[r2SCAN+rVV10] galena (PbS) [Fm-3m], Re on Pb's site: Bader charge of the Re atom in charge state +2 = 1.39 e